Simulation summary

DFT (LDA) gives MgAu5Al2 [Cmmm] (remark: doubtful: it includes the strain energy of another functional's geometry) an enthalpy of mixing ΔH_mix from the I4/mmm end members Mg3Al and Au3Al of -163.2 meV per atom.
LAK predicts that Mg2AuAl [Fmmm] (remark: doubtful: it includes the strain energy of another functional's geometry) has an enthalpy of mixing ΔH_mix from the I4/mmm end members Mg3Al and Au3Al of -254.5 meV per atom.